DFT results

Within r2SCAN+rVV10, the reaction O-Si(SiCl3)Cl2* + H2O → O-Si(SiCl3)Cl(OH)* + HCl (co-reactant's ligand exchange; following O-H* + Si2Cl6 → O-Si(SiCl3)Cl2* + HCl; the grafted Si is bonded to one O of the surface; SiCl3 = trichlorosilyl) on α-cristobalite SiO<sub>2</sub>(101) with 4.9 single Si-OH groups per nm² (slab model with a 1.63 nm² lateral cell) is found to have a d(Si-O) of the new bond, product of 1.62 Å and a d(H-O) of the new bond, product of 0.97 Å.

Within r2SCAN+rVV10, the reaction O-H* + SiH3Cl → O-SiH3* + HCl on amorphous Al<sub>2</sub>O<sub>3</sub> with 7.2 OH/nm² (1.11 nm² of surface per supercell) (remark: one patch of a glass that a learned potential made; other bonds change too; the slab has a lower form) is found to have a d(Si–O) of the new bond in the product of 1.61 Å.

The etch step (*Si)Si(OH)3 + H2O2(g) → *Si(OH) + Si(OH)4(g) (H2O2 breaking the last Si-Si back bond; once the site has reacted with 2 H2O) on H-covered Si(111) with one adatom bound to each topmost Si (simulation box with 1.15 nm² in-plane area) was studied in r2SCAN+rVV10 (remark: may include the relief of strain in an etched pit), where its d(Si–O) of the new bond in the product equals 1.67 Å.